Simulation summary

Crystal	Symmetry	System	Theory	Remark	193 nm refractive index
rhombohedral Ag3Mg3Pt2	R-3m	superlattice with a 1 + 1 repeat	PBEsol	doubtful: two programs disagree under PBEsol	1.093
tetragonal SnGaHf4	P4/mcc	superlattice with a 1 + 1 repeat	LAK	doubtful	2.516
Al2Ga2N2PAs	Amm2	1 + 1 superlattice	r2SCAN+rVV10	doubtful	2.392
cubic Mg3Pt	Pm-3m	-	PBEsol	doubtful: two programs disagree under PBEsol	0.774